single H trapped at an O vacancy in amorphous Ga–Zn–O with an Ga:Zn cation ratio of 2:1, 4 sites averaged, local shell Ga2Zn2 | HSE06 (remark: a learned potential made the glass; not checked against measurements; leaves out levels buried in the valence band; some of its traps are shallow in r2SCAN, and may ionise in a larger cell) | filled KS defect level referenced to the conduction-band minimum, charge -1 -1.46 eV
O-site vacancy in amorphous quaternary In–Ga–Zn–O, In:Ga:Zn = 3:2:1, mean for 4 oxygen sites, each surrounded by 1 In, 1 Ga and 1 Zn | HSE06 (remark: a learned potential made the glass; probably too shallow; leaves out levels buried in the valence band; some of its traps are shallow in r2SCAN, and may ionise in a larger cell) | filled KS defect level referenced to the conduction-band minimum, charge 0 -1.18 eV
an O vacancy in amorphous In-Ga-Zn oxide (In:Ga:Zn = 1:3:2), mean over sites | HSE06 (remark: a learned potential made the glass; probably too shallow; leaves out levels buried in the valence band, so may be too shallow) | filled KS defect level referenced to the conduction-band minimum, charge 0 -1.86 eV
single H trapped at an O vacancy in amorphous In–Zn–O with an In:Zn cation ratio of 1:5, site-averaged | HSE06 (remark: a learned potential made the glass; not checked against measurements; leaves out levels buried in the valence band, so may be too shallow; some of its traps are shallow in r2SCAN, and may ionise in a larger cell) | filled KS defect level referenced to the conduction-band minimum, charge -1 -0.43 eV
oxygen vacancy (V_O) in amorphous indium zinc oxide with In:Zn = 1:1, site-averaged | r2SCAN (remark: a learned potential made the glass; probably too shallow; leaves out levels buried in the valence band, so may be too shallow; some of its traps are shallow in r2SCAN, and may ionise in a larger cell) | filled KS defect level referenced to the conduction-band minimum, charge 0 -0.39 eV
an O vacancy holding one H in amorphous In-Ga oxide (In:Ga = 2:1), mean over sites | HSE06 (relaxed in HSE06) (remark: a learned potential made the glass; not checked against measurements; leaves out levels buried in the valence band, so may be too shallow; some of its traps are shallow in r2SCAN, and may ionise in a larger cell) | filled KS defect level referenced to the conduction-band minimum, charge -1 -0.81 eV
a-In-Zn-O (In:Zn = 2:1) containing an H_i defect, site-averaged | DD-PBE0 (remark: a learned potential made the glass; not checked against measurements; leaves out levels buried in the valence band, so may be too shallow; some of its traps are shallow in r2SCAN, and may ionise in a larger cell) | filled Kohn-Sham defect level relative to the conduction band minimum (charge -1, as a hydroxyl beside two trapped electrons) -1.08 eV
interstitial hydrogen in amorphous InGaZnO4, site-averaged | DD-PBE0 (remark: a learned potential made the glass; not checked against measurements; leaves out levels buried in the valence band, so may be too shallow; some of its traps are shallow in r2SCAN, and may ionise in a larger cell) | filled Kohn-Sham defect level relative to the conduction band minimum (charge -1, as a hydroxyl beside two trapped electrons) -1.71 eV
O vacancy occupied by a single H atom in amorphous In-Ga-Zn-O (In:Ga:Zn = 1:1:4), site-averaged | HSE06 (relaxed in HSE06) (remark: a learned potential made the glass; not checked against measurements; leaves out levels buried in the valence band, so may be too shallow; some of its traps are shallow in r2SCAN, and may ionise in a larger cell) | filled KS defect level referenced to the conduction-band minimum, charge -1 -0.82 eV
O vacancy occupied by a single H atom in amorphous In-Ga-Zn-O (In:Ga:Zn = 1:3:6), site-averaged | HSE06 (relaxed in HSE06) (remark: a learned potential made the glass; not checked against measurements; leaves out levels buried in the valence band, so may be too shallow; some of its traps are shallow in r2SCAN, and may ionise in a larger cell) | filled KS defect level referenced to the conduction-band minimum, charge -1 -1.14 eV
interstitial H in a non-crystalline In-Ga-Zn mixed oxide (In:Ga:Zn = 4:2:3 by moles of metal), site-averaged | r2SCAN (remark: a learned potential made the glass; not checked against measurements; leaves out levels buried in the valence band, so may be too shallow; some of its traps are shallow in r2SCAN, and may ionise in a larger cell) | filled Kohn-Sham defect level relative to the conduction band minimum (charge -1, as a hydroxyl beside two trapped electrons) -0.17 eV
single H trapped at an O vacancy in amorphous In–Zn–O with an In:Zn cation ratio of 1:3, site-averaged | r2SCAN (remark: a learned potential made the glass; not checked against measurements; leaves out levels buried in the valence band, so may be too shallow; some of its traps are shallow in r2SCAN, and may ionise in a larger cell) | filled KS defect level referenced to the conduction-band minimum, charge -1 0.04 eV
an O vacancy in amorphous In-Zn oxide (In:Zn = 5:1), mean over sites | HSE06 (remark: a learned potential made the glass; probably too shallow; leaves out levels buried in the valence band, so may be too shallow; some of its traps are shallow in r2SCAN, and may ionise in a larger cell) | filled KS defect level referenced to the conduction-band minimum, charge 0 -0.69 eV
interstitial H in amorphous In-Ga oxide (In:Ga = 1:2), mean over sites | r2SCAN (remark: a learned potential made the glass; not checked against measurements; leaves out levels buried in the valence band, so may be too shallow; some of its traps are shallow in r2SCAN, and may ionise in a larger cell) | filled Kohn-Sham defect level relative to the conduction band minimum (charge -1, as a hydroxyl beside two trapped electrons) -0.67 eV
O-site vacancy in amorphous quaternary In–Ga–Zn–O, In:Ga:Zn = 4:1:1, site-averaged | HSE06 (remark: a learned potential made the glass; probably too shallow; leaves out levels buried in the valence band, so may be too shallow; some of its traps are shallow in r2SCAN, and may ionise in a larger cell) | filled KS defect level referenced to the conduction-band minimum, charge 0 -0.99 eV
oxygen vacancy (V_O) in amorphous indium gallium oxide with In:Ga = 1:5, site-averaged | HSE06 (relaxed in HSE06) (remark: a learned potential made the glass; probably too shallow; leaves out levels buried in the valence band, so may be too shallow) | filled KS defect level referenced to the conduction-band minimum, charge 0 -2.06 eV
O vacancy occupied by a single H atom in amorphous In-Sn-Zn-O (In:Sn:Zn = 3:1:2), site-averaged | HSE06 (relaxed in HSE06) (remark: a learned potential made the glass; not checked against measurements; leaves out levels buried in the valence band, so may be too shallow; some of its traps are shallow in r2SCAN, and may ionise in a larger cell) | filled KS defect level referenced to the conduction-band minimum, charge -1 -0.62 eV
oxygen vacancy (V_O) in amorphous indium gallium oxide with In:Ga = 3:1, site-averaged | r2SCAN (remark: a learned potential made the glass; probably too shallow; leaves out levels buried in the valence band, so may be too shallow; some of its traps are shallow in r2SCAN, and may ionise in a larger cell) | filled KS defect level referenced to the conduction-band minimum, charge 0 -0.48 eV
interstitial H in amorphous Ga-Zn oxide (Ga:Zn = 1:1), mean over sites | r2SCAN (remark: a learned potential made the glass; not checked against measurements; leaves out levels buried in the valence band, so may be too shallow; some of its traps are shallow in r2SCAN, and may ionise in a larger cell) | filled Kohn-Sham defect level relative to the conduction band minimum (charge -1, as a hydroxyl beside two trapped electrons) -0.90 eV
oxygen vacancy (V_O) in amorphous gallium zinc oxide with Ga:Zn = 5:1, site-averaged | DD-PBE0 (remark: a learned potential made the glass; may be too deep; leaves out levels buried in the valence band, so may be too shallow) | filled KS defect level referenced to the conduction-band minimum, charge 0 -3.58 eV
O-site vacancy in amorphous quaternary In–Ga–Zn–O, In:Ga:Zn = 2:3:1, site-averaged | HSE06 (relaxed in HSE06) (remark: a learned potential made the glass; probably too shallow; leaves out levels buried in the valence band, so may be too shallow; some of its traps are shallow in r2SCAN, and may ionise in a larger cell) | filled KS defect level referenced to the conduction-band minimum, charge 0 -1.62 eV
one H atom captured by and sitting in an O vacancy of amorphous In2O3, site-averaged | DD-PBE0 (remark: a learned potential made the glass; not checked against measurements; only 7 of 21 sites gave a value; leaves out levels buried in the valence band, so may be too shallow; some of its traps are shallow in r2SCAN, and may ionise in a larger cell) | filled KS defect level referenced to the conduction-band minimum, charge -1 -0.94 eV
interstitial H in amorphous In-Ga-Zn oxide (In:Ga:Zn = 2:1:3), mean over sites | r2SCAN (remark: a learned potential made the glass; not checked against measurements; leaves out levels buried in the valence band, so may be too shallow; some of its traps are shallow in r2SCAN, and may ionise in a larger cell) | filled Kohn-Sham defect level relative to the conduction band minimum (charge -1, as a hydroxyl beside two trapped electrons) -0.15 eV
a-In-Zn-O (In:Zn = 1:2) containing an H_i defect, site-averaged | DD-PBE0 (remark: a learned potential made the glass; not checked against measurements; leaves out levels buried in the valence band, so may be too shallow; some of its traps are shallow in r2SCAN, and may ionise in a larger cell) | filled Kohn-Sham defect level relative to the conduction band minimum (charge -1, as a hydroxyl beside two trapped electrons) -1.16 eV
O-site vacancy in amorphous quaternary In–Ga–Zn–O, In:Ga:Zn = 1:2:1, mean for 4 oxygen sites, each surrounded by 1 In, 2 Ga and 1 Zn | HSE06 (remark: a learned potential made the glass; probably too shallow; leaves out levels buried in the valence band) | filled KS defect level referenced to the conduction-band minimum, charge 0 -1.73 eV
O vacancy occupied by a single H atom in amorphous In-Ga-Zn-O (In:Ga:Zn = 3:1:1), 4 sites averaged, local shell In2Zn2 | HSE06 (remark: a learned potential made the glass; not checked against measurements; leaves out levels buried in the valence band; some of its traps are shallow in r2SCAN, and may ionise in a larger cell) | filled KS defect level referenced to the conduction-band minimum, charge -1 -0.41 eV
O-site vacancy in amorphous quaternary In–Ga–Zn–O, In:Ga:Zn = 10:1:1, mean of 4 O sites, each with 2 In + 1 Ga nearest neighbours | HSE06 (remark: a learned potential made the glass; probably too shallow; leaves out levels buried in the valence band; some of its traps are shallow in r2SCAN, and may ionise in a larger cell) | filled KS defect level referenced to the conduction-band minimum, charge 0 -1.10 eV
one H atom captured by and sitting in an O vacancy of amorphous Ga2O3, site-averaged | HISS (remark: a learned potential made the glass; not checked against measurements; leaves out levels buried in the valence band, so may be too shallow) | filled KS defect level referenced to the conduction-band minimum, charge -1 -2.68 eV
an O vacancy holding one H in amorphous Ga-Zn oxide (Ga:Zn = 1:2), mean over sites | HSE06 (relaxed in HSE06) (remark: a learned potential made the glass; not checked against measurements; leaves out levels buried in the valence band, so may be too shallow; some of its traps are shallow in r2SCAN, and may ionise in a larger cell) | filled KS defect level referenced to the conduction-band minimum, charge -1 -1.22 eV
O-site vacancy in amorphous quaternary In–Ga–Zn–O, In:Ga:Zn = 3:1:2, mean for 3 oxygen sites, each surrounded by 2 In, 1 Ga and 1 Zn | HSE06 (remark: a learned potential made the glass; probably too shallow; leaves out levels buried in the valence band; some of its traps are shallow in r2SCAN, and may ionise in a larger cell) | filled KS defect level referenced to the conduction-band minimum, charge 0 -1.15 eV
single H trapped at an O vacancy in amorphous Ga–Zn–O with an Ga:Zn cation ratio of 1:5, site-averaged | r2SCAN (remark: a learned potential made the glass; not checked against measurements; leaves out levels buried in the valence band, so may be too shallow; some of its traps are shallow in r2SCAN, and may ionise in a larger cell) | filled KS defect level referenced to the conduction-band minimum, charge -1 -0.28 eV